Computed values

* ordered Hf1.5Zr0.5BiAs(11-20) in P3m1, 3.9 Å thick film: hybrid DFT (HSE06) N(E) within ~0.2 eV of EF 0.435 states/eV per atom
* CaRuCuSi2(100) in I-4m2, 6.0 Å thick film: DFT (LDA) N(E) within ~0.2 eV of EF 0.508 states/eV per atom
* Ta2NbGa2(100) in P4/mbm, 3.4 Å thick film: DFT-PBEsol N(E) within ~0.2 eV of EF 0.952 states/eV per atom
* BaMg2Au, (001) film, ~13 Å thick, indexed on the ordered crystal's axes: DFT-PBEsol N(E) within ~0.2 eV of EF 0.571 states/eV per atom
* VRuCoGa(110) in F-43m, 6.2 Å thick film: WC N(E) within ~0.2 eV of EF 0.829 states/eV per atom, largest local spin magnetic moment μ_spin 0.011 μB
* Sc3ZnGa3Ge2(10-10) in P-62m, 17.6 Å thick film: DFT (r2SCAN) N(E) within ~0.2 eV of EF 0.418 states/eV per atom
* ThBrCl in P2_1/m, sheet, 2-layer stack: r2SCAN+D3(BJ) N(E) within ~0.2 eV of EF 0.439 states/eV per atom
* IrPtNi3Al5(110) in P4mm, 8.2 Å thick film: DFT (LDA) N(E) within ~0.2 eV of EF 0.442 states/eV per atom
* Ti3Ga(100) in Pmmn, 4.6 Å thick film: WC N(E) within ~0.2 eV of EF 1.714 states/eV per atom
* LaAuAs(11-20) in P3m1, 6.6 Å thick film: MS-PBEl N(E) within ~0.2 eV of EF 0.445 states/eV per atom
* AuNiBi2(10-10) in P-3m1, 15.0 Å thick film: vdW-DF3-opt1 (remark: doubtful) N(E) within ~0.2 eV of EF 0.498 states/eV per atom
* Zr4ZnIn in C2/m, (100) surface, 14.6 Å film: vdW-DF-C09 N(E) within ~0.2 eV of EF 1.161 states/eV per atom